[r²SCAN] ThPt3 (space group P63/mmc): bulk elastic modulus = 189 GPa
[r²SCAN+rVV10] ZnIn2SnN4 (space group Pmn21): bulk elastic modulus = 149 GPa